Task: estimate the mTASK result for an isolated sheet of PtSnTiS$_{6}$ (space group R3) (3L).
Answer: average electron effective mass 1.22 mₑ